DFT results

With PET-MAD (on structures that it relaxed, not DFT), we obtain for the (111) surface of NiCu2Zn (No. 123) an activation energy for dissociative chemisorption of H2(g) (ML potential energies and geometries) of 0.00 eV and a H2 dissociation barrier from the adsorbed state, with energies and relaxed structures from a machine-learned interatomic potential of 0.04 eV.